DFT results

crystal, system, functional, remark, relaxation volume in charge state 0 [Å³]
corundum (alumina), "defect pair of a Hf-on-Al substitution and a La-on-Al substitution, most stable geometry for each charge state", r²SCAN, not checked against measurements, 30.4